Calculated properties

binary-encounter-Bethe (BEB) theory on G0W0 levels//ωB97X-D3(BJ) predicts that gaseous BeI2 (name: beryllium diiodide) (remark: not checked against measurements) has an electron energy at the peak of the ionization cross section of 53 eV.
DD-r²SCAN gives the (Ca_Al + Ca_Al) complex in alpha-alumina (R-3c, No. 167) (most stable configuration of each charge state) (remark: the pair may not be bound; not checked against measurements) a relaxation volume (charge -2, Fermi level at the valence band top) of 25.1 Å³, a relaxation volume (charge -2, Fermi level at the conduction band bottom) of 9.0 Å³, a slope of the formation energy with tensile biaxial strain in the (001) plane (charge -2, Fermi level at the valence band top) of -1027 meV/%, a slope of the formation energy with tensile strain under uniaxial stress along [100] (charge -2, Fermi level at the valence band top, minimum over orientations) of -386 meV/% and a slope of the formation energy with tensile strain under uniaxial stress along [100] (charge -2, Fermi level at the valence band top, maximum over orientations) of -341 meV/%.
r²SCAN ΔSCF on r²SCAN+rVV10 geometries predicts that a C atom (bonded to H and 2 C, and to 3 W of the surface) of intact adsorbed tricarbonyl(1,3-cyclohexadiene)ruthenium on adsorbate-free W(110) (adsorbed at an areal density of 0.88/nm²) (remark: its lab check passed, but had no case like this; partly dissociated, with a bond stretched by over 18%) has a core-level C 1s binding energy (from the Fermi level, calibrated to one measured line) of 284.87 eV.
DFT-r2SCAN predicts that an O atom (bonded to 4 Zn at 1.97 to 2.00 Å) in amorphous In-Zn oxide (In:Zn = 1:3) (defect-free, quenched sample 7) (remark: such values missed their lab check; a learned potential made the glass) has a quadrupole coupling C_Q of ¹⁷O of -2.09 MHz and a field-gradient asymmetry η of 0.79.
DD-PBE0 on HSE06 geometries predicts that the (H_i + Hf_La) complex in hexagonal lanthanum oxide (P-3m1, No. 164) (charge -1, spin 1/2, about Cs symmetry, nucleus: La with 7 O at 2.39 to 2.93 Å, with the most spin, mean of 2 alike) (remark: hardly checked against measurements for such a metal; a lower, rearranged state exists; the cell is far too small for this state; the orbital term is left out, and may be large; the isotropic part lacks core polarization) has an isotropic ¹³⁹La hyperfine coupling a of 17.8 MHz and an axial ¹³⁹La hyperfine coupling b (A∥ = a + 2b) of 8.79 MHz.
harmonic transition-state theory on r²SCAN+rVV10//rev-vdW-DF2 predicts that C2H2* → 2 CH* on Si-terminated Mo3Si(110) with 17.7 nm⁻² of preadsorbed Si (A = 1.35 nm²) (remark: the same calculation in rev-vdW-DF2 missed its lab check on clean surfaces' barriers; the surface itself rearranges; an adsorbed state may be short-lived; the search may have missed a lower arrangement of the layer; the barrier may be too low, as DFT didn't follow the whole path) has a log10 of the backward rate constant in s⁻¹ (300 °C, per site at unit coverages) of -2.5.
ωB97X-D3(BJ) predicts that gaseous Nb(SiMe3)F4⁻ (doublet, anion of: tetrafluoro(trimethylsilyl)niobium) has a Hirshfeld charge on the Nb atom of 0.65 e, a Hirshfeld charge on the trimethylsilyl ligand of -0.26 e, a least positive Hirshfeld charge on one F atom of -0.39 e, a most positive Hirshfeld charge on one F atom of -0.31 e, a Hirshfeld spin population on the Nb atom of 0.81 and a Hirshfeld spin population on the trimethylsilyl ligand of 0.05.
DFT-HSE06 gives V_Ga near the HfO2/GaN(0001) interface (0.9 Å deep in GaN from interface 1, the Ga-polar (0001) face of GaN in contact with HfO2, coordinated by 3 N and 1 O) (remark: one site in one model; the defect moves or rebonds away from this site) a net spin moment (charge state +4) of 1 μB, a shortest distance across the vacancy, N-N (charge state +4) of 1.09 Å and a largest Hirshfeld spin of one atom, on N (charge state +4) of 0.76 μB.
DFT-r2SCAN gives the (H_i + Vac_C) complex in 4H-silicon carbide (P6_3mc, No. 186) (at a hexagonal (h) C lattice site, total spin moment 0 μB in the +3 charge state and 1 μB in the +2 charge state, a metastable rather than ground state in the +3 charge state) (remark: one charge is never the lowest (negative U); the carrier changes its orbital on the way; one vibration describes it poorly; such barriers missed their lab check, and real ones can be far lower) a classical capture barrier from the configuration-coordinate curves (hole capture at charge +2) of 0.03 eV and a Marcus capture barrier (hole capture at charge +2) of 0.03 eV.
DD-PBE0 + transition-state theory with r²SCAN prefactors gives hydrogen interstitial defect in a-In-Al-O, In/Al = 2/1 (avg. over sites) (remark: a learned potential made the glass; not checked against measurements; in r2SCAN it would probably ionise first at some sites) a log10 of the lowest-barrier hop's rate per second (charge -1, H moves among the metals, at 100 °C) of 1.8, a log10 of the lowest-barrier hop's rate per second (charge -1, H moves among the metals, at 250 °C) of 5.1 and a log10 of the lowest-barrier hop's rate per second (charge -1, H moves among the metals, at 400 °C) of 6.8.
DFT-HSE06 gives the point defect Sr_Hf in ordered Hf0.5Zr0.5O2 (Pc, No. 7) (spin magnetic moments of 2 and 1 μB in charge states +2 and +1, respectively) (remark: the same atoms are lower as another defect; the host itself traps this carrier about as well) a transition level above valence band (+2/+1) of 0.61 eV and a transition level below conduction band (+2/+1) of 5.01 eV.
DFT-PBEsol predicts that polar orthorhombic (Pca21) Hf0.5Zr0.5O2 with Ho on 6.25% of the cation sites and compensating vacancies on 1.56% of the O sites (stress-free, one quasi-random Hf15Zr15Ho2O63 cell, uniform polarization reversal with oxygen crossing the cation planes, through Pbcm) (remark: the same calculation in r2SCAN+rVV10 missed its lab check; real films switch at far lower fields) has an intrinsic coercive field from the path's steepest slope (forward) of 17.7 MV/cm and an intrinsic coercive field from the path's steepest slope (backward) of 16.4 MV/cm.
rev-vdW-DF2 gives an ordered monolayer of the phosphonic acid C12H27O3P (R-PO(OH)2 → RPO3H* + H*, R = dodecyl, H* on a surface anion) on bare tetragonal SrTiO3(001), SrO-ended (3.3 molecules per square nanometre, with 1 in the computational cell) (remark: protons moved, so the layer isn't quite the equation's product; includes a rearrangement of the surface) a number of gauche bonds in the tails of 0 per cell, a mean number of bonds to the surface of 5 per molecule and a mean bond length from the molecule's O to the surface's Sr of 2.66 Å.
DFT-HSE06 gives the point defect Sb_Mg in normal spinel magnesium aluminate a distance from the Sb atom to its nearest neighbour, O (charge 0) of 2.07 Å, a displacement of the Sb atom from the lattice site (charge 0) of 0.40 Å, a distance from the Sb atom to its nearest neighbour, O (charge -1) of 2.10 Å and a displacement of the Sb atom from the lattice site (charge -1) of 0.49 Å.
HSE06 on r²SCAN geometries predicts that an excess W atom in a SiC:H dielectric with 42% H (charge state 0, averaged over the lowest-energy site in each cell) (remark: not checked against measurements; the glass is a bond-switching model) has a solution energy (against a free W atom) of -4.36 eV.
rev-vdW-DF2 predicts that an ordered monolayer of the carboxylic acid C7H6O2 (R-COOH → RCOO* + ½ H2, R = phenyl) on bare Rh(111) substrate (4.6 molecules per square nanometre, with 2 in the computational cell) (remark: this kind of calculation missed its lab check; such changes were mostly too negative) has a change in work function on coating of -1.87 eV.
DFT-r2SCAN predicts that the point defect La_Al in aluminum (Al) (Fm-3m, No. 225) (remark: not checked against measurements) has a solution energy (against bulk La) of 0.92 eV.
DFT-HSE06 gives the point defect Pd_i in cubic yttrium oxide (at the lowest point of the migration energy curve) (remark: a rival form or path lies close; not checked against measurements) a lowest principal value of the elastic dipole (positive if it expands the crystal) (charge 0) of 11.4 eV, a middle principal value of the elastic dipole (positive if it expands the crystal) (charge 0) of 14.9 eV and a highest principal value of the elastic dipole (positive if it expands the crystal) (charge 0) of 21.4 eV.
r²SCAN+rVV10 predicts that the band of the Si-O stretch of O bonded to Hf and Si (one mode per cell) at the reacting site before the step O-Hf(C5H5)(NMe2)(OH)* + H2O → O-Hf(C5H5)(OH)2* + HNMe2 (earlier: HfCp(NMe2)3 binds at O-H and loses NMe2 as HNMe2, then H2O replaces the grafted group's NMe2 with OH, releasing HNMe2) on OH-terminated α-cristobalite SiO2(101) with 4.9 single Si-OH groups per nm² (simulation cell of 1.6 nm²) (remark: not checked against measurements) has an infrared intensity (per cell, field normal to the surface) of 190 km/mol.
binary-encounter-Bethe (BEB) theory on G0W0 levels//ωB97X-D3(BJ) predicts that gaseous ZnEt(OtBu) (name: (tert-butoxo)(ethyl)zinc) (remark: this method missed its lab check) has a peak total electron-impact ionization cross section of 22.2 Å².
DFT-r2SCAN gives interstitial In in Ni2Si (Pnma) (remark: not checked against measurements; it pushes an atom of Si off its site) a solution energy (against bulk In) of 5.06 eV.
PBEsol on HSE06 geometries predicts that the (Sc_Hf + N_O) complex in ferroelectric orthorhombic hafnium oxide (charge +3, spin 1/2, on the O site with 3 Hf at a mean 2.10 Å, about C1 symmetry, nucleus: O with 4 Hf at 2.11 to 2.34 Å, 3.61 Å from the atom with the most spin) (remark: the electron may be partly the host's own) has an isotropic ¹⁷O hyperfine coupling a of -3.38 MHz, an axial ¹⁷O hyperfine coupling b (A∥ = a + 2b) of -2.08 MHz, a quadrupole coupling eQVzz/h of ¹⁷O of 0.90 MHz and a net spin on the atom (in its Voronoi cell) of 0.013 electrons.
ωB97X-D3(BJ) gives the prereaction complex for gas-phase formation of Ru(NH2)2Cl2 and HCl from Ru(NH2)Cl3 and NH3 by protonolysis (multiplicity: singlet) a Ru-Cl distance (bond that the reaction breaks) of 2.21 Å, a Ru-Cl Mayer bond order (bond that the reaction breaks) of 0.95, a H-N distance (bond that the reaction breaks) of 1.02 Å, a H-N Mayer bond order (bond that the reaction breaks) of 0.96, a Ru-N distance (bond that the reaction forms) of 2.15 Å and a Ru-N Mayer bond order (bond that the reaction forms) of 0.47.
r²SCAN on HSE06 geometries gives the (C_i + Ge_C) complex in cubic diamond (carbon) (charge -1, spin 1/2, about Cs symmetry, nucleus: C with 3 C at 1.33 to 1.44 Å and 1 Ge at 2.08 Å, part of the defect, 1.33 Å from the atom with the most spin) (remark: in a test radical the isotropic part was over 25% off the all-electron value) an isotropic ¹³C hyperfine coupling a of -25.6 MHz and an axial ¹³C hyperfine coupling b (A∥ = a + 2b) of -2.01 MHz.
r²SCAN ΔSCF on r²SCAN+rVV10 geometries gives a Zr atom (bonded to 4 Cl, and to 3 O of the surface) of intact adsorbed ZrCl4 on bare, unpassivated (101) surface of the anatase polymorph of TiO2 (adsorbed at an areal density of 0.86/nm²) (remark: not checked against measurements; less sure for a transition metal in a compound) a core-level Zr 3d5/2 binding-energy shift (relative to Zr bonded to 4 Cl in gaseous ZrCl4) of -1.71 eV, an initial-state part of the Zr 3d5/2 shift (relative to Zr bonded to 4 Cl in gaseous ZrCl4) of -0.27 eV and a final-state (screening) part of the Zr 3d5/2 shift (relative to Zr bonded to 4 Cl in gaseous ZrCl4) of -1.44 eV.
ωB97M-V//r²SCAN+rVV10 predicts that the ligand transfer F* + Sn(acac)2 → acac* + SnF(acac), which hands acac to a top Al atom (originally bonded to 5 F) on amorphous-state AlF3 (cell area 1.39 nm²) (remark: r2SCAN+rVV10 missed its lab check on barriers; a higher saddle may lie on the way; a lower path may exist; one site of one small amorphous model; the barrier may be largely the molecule's release from another site; the saddle may be that of another motion) has an activation barrier (from the adsorbed state) of 2.27 eV, a transition-state energy (relative to the separated reactants) of -0.09 eV and a reverse barrier (from the adsorbed products) of 1.29 eV.
DD-r²SCAN predicts that the (Li_i + Pt_Si) complex in c-silicon (most stable configuration of each charge state) (remark: the spin is unsure) has a lowest principal value of the elastic dipole (positive if it expands the crystal) (charge -1, Fermi level at the valence band top) of 0.1 eV, a middle principal value of the elastic dipole (positive if it expands the crystal) (charge -1, Fermi level at the valence band top) of 0.6 eV and a highest principal value of the elastic dipole (positive if it expands the crystal) (charge -1, Fermi level at the valence band top) of 8.2 eV.
r²SCAN on HSE06 geometries predicts that the (Mg_Si + B_Si) complex in beta-silicon nitride (charge -2, spin 1/2, about Cs symmetry, nucleus: N with 1 B at 1.60 Å and 2 Si at 1.72 to 1.73 Å, 2.52 Å from the atom with the most spin, mean of 2 alike) (remark: in a test radical the isotropic part was over 25% off the all-electron value) has an isotropic ¹⁴N hyperfine coupling a of 7.87 MHz and an axial ¹⁴N hyperfine coupling b (A∥ = a + 2b) of 2.37 MHz.
HSE06 ΔSCF on r²SCAN+rVV10 geometries gives a surface O atom (bonded to 3 Zr, and to Si of the adsorbate; 0.7 Å below the adsorbate-free surface's top heavy atom) beside intact adsorbed SiCl4 on (-111)-oriented monoclinic ZrO2 after surface hydroxylation (4.5 × 10¹⁴ OH/cm² in bridging sites) (adsorbed at an areal density of 0.75/nm²) (remark: its lab check passed, but had no case like this; partly dissociated, with a bond stretched by over 18%; a bond of the surface opens) a core-level O 1s binding energy (from the vacuum level of the adsorbate-free surface, calibrated to one measured line) of 535.51 eV and a core-level O 1s binding-energy shift (relative to the substrate's own line) of 0.88 eV.
DD-RSH-CAM predicts that the point defect Nb_In in ordered In0.25Al0.75P (P-43m, No. 215) (alloy with ordered site occupancies) has a distance from the Nb atom to its nearest neighbour, P (charge +2) of 2.40 Å, a displacement of the Nb atom from the lattice site (charge +2) of 0.03 Å, a distance from the Nb atom to its nearest neighbour, P (charge +1) of 2.43 Å, a displacement of the Nb atom from the lattice site (charge +1) of 0.01 Å, a distance from the Nb atom to its nearest neighbour, P (charge 0) of 2.46 Å and a displacement of the Nb atom from the lattice site (charge 0) of 0.01 Å.
DFT-r2SCAN gives an O atom (bonded to 3 In and 1 Ga at 1.92 to 2.43 Å) in amorphous In-Ga oxide (In:Ga = 2:1) (defect-free, quenched sample 4) (remark: such values missed their lab check; a learned potential made the glass) a quadrupole coupling C_Q of ¹⁷O of 2.09 MHz and a field-gradient asymmetry η of 0.76.
transition-state theory with Eckart tunneling on ωB97M-V//ωB97X-D3(BJ) gives the gas-phase abstraction Mo((CH3)3CN)2Cl2 + CH3 → Mo((CH3)3CN)2Cl + CH3Cl (remark: not checked against measurements) a log10 of the reaction probability per collision (100 °C, high-pressure limit) of -16.0, a log10 of the reaction probability per collision (200 °C, high-pressure limit) of -13.5, a log10 of the reaction probability per collision (300 °C, high-pressure limit) of -11.8 and a log10 of the reaction probability per collision (400 °C, high-pressure limit) of -10.6.